With ωB97M-V//r²SCAN+rVV10, we obtain for the reaction O-Hf(NMe2)3* + H2O → O-Hf(NMe2)2(OH)* + HNMe2 (co-reactant's ligand exchange; following O-H* + Hf(NMe2)4 → O-Hf(NMe2)3* + HNMe2; the grafted Hf is bonded to one O and one OH of the surface) on amorphous HfO₂ surface with an OH density of 6.7 nm⁻² (1.19 nm² cell) (remark: not checked against measurements; one patch of a glass that a learned potential made) a binding energy before reaction (negative if bound) of -0.88 eV, a reaction energy from separated reactants to separated products of -0.88 eV, an energy of reaction from isolated reactants to adsorbed products, before any product desorbs of -1.53 eV and an energy required to desorb the gaseous product of 0.66 eV.
With ωB97X-D3(BJ), we obtain for gaseous RuH2(PF3)2⁻ (doublet, anion of: dihydridobis(trifluorophosphine)ruthenium) a Ru Hirshfeld charge of -0.06 e, a per-atom H Hirshfeld charge of -0.19 e, a Hirshfeld charge on each trifluorophosphine ligand of -0.28 e, a net Hirshfeld spin population at the Ru site of 0.98, an unpaired spin population on each hydrogen from Hirshfeld analysis of 0.00 and a Hirshfeld spin population on each trifluorophosphine ligand of 0.01.
Calculations on an adatom of W on free-standing monolayer WS2 (2H) under 2% biaxial tension with HSE (remark: the same atoms are lower as another defect; such sites, shapes and spins missed their lab check) yield a total magnetic moment (spin only) in charge state +1 of 1 μB, a total magnetic moment (spin only) in charge state 0 of 0.0 μB and a total magnetic moment (spin only) in charge state -1 of 1 μB.
With LAK on r²SCAN geometries, we obtain for a Zn atom (bonded to 4 O; 3.67 Å from the defect) at interstitial H (charge -1; as H on metal; nearest metals Ga at 1.6 Å, Ga at 2.0 Å, Ga at 2.8 Å, Zn at 3.3 Å and In at 3.4 Å) in a-InGaZnO₄ (low density, 4.75 g/cc) (remark: such values missed their lab check; a learned potential made the glass; usually not the lowest form at this charge) a ⁶⁷Zn C_Q of 31.9 MHz.